First-principles data

1. yttrium tantalum nitride (YTaN2) (space group R-3m), (10-10) slab, film thickness 4.6 Å: r²SCAN surface energy per unit area 2.2 J/m^2
2. BaAg2Al2 (space group I4/mmm), (100) surface, 6.7 Å film: GGA-PBEsol surface energy per unit area 0.8 J/m^2
3. Mg2C (space group Fm-3m), (110) surface, 15.3 Å film: PBEsol+D3(BJ) (remark: doubtful: it includes the strain energy of another functional's geometry) surface energy per unit area 1.9 J/m^2
4. Co2Ag3Cu intermetallic (space group P3m1), (11-20) slab, film thickness 5.4 Å: HSE12s (remark: doubtful: it includes the strain energy of another functional's geometry) surface energy per unit area 1.0 J/m^2
5. LaIr2Ga2 (space group P4/nmm), (100) surface, 6.4 Å film: MS-PBEl (remark: doubtful: it includes the strain energy of another functional's geometry) surface energy per unit area 1.5 J/m^2
6. TaAu5 intermetallic (space group P4/mmm), (110) slab, film thickness 8.2 Å: GGA-PBEsol surface energy per unit area 1.5 J/m^2
7. Ta3W2C5 (space group Immm), (010) surface, 8.8 Å film: r²SCAN+SOC (remark: doubtful: it includes the strain energy of another functional's geometry) surface energy per unit area 1.3 J/m^2
8. GeSiCSn (space group Pmm2), (100) slab, film thickness 9.0 Å: GGA-PBEsol surface energy per unit area 0.9 J/m^2